DFT results

Within hybrid DFT (HSE06), Sr on Hf's site next to Ta on Hf's site in HfO2 (Pca21) (charge -2, spin 1/2, about C1 symmetry, nucleus: Hf with 7 O at 2.04 to 2.26 Å, 3.46 Å from the atom with the most spin) (remark: hardly checked against measurements for such a metal; the electron may be partly the host's own; the isotropic part lacks core polarization) is found to have a ¹⁷⁷Hf principal hyperfine coupling constant (smallest in magnitude) of 9.67 MHz, a ¹⁷⁷Hf principal hyperfine coupling constant (middle by magnitude) of 10.4 MHz and a ¹⁷⁷Hf HFC principal value A_ii (greatest in magnitude) of 11.1 MHz.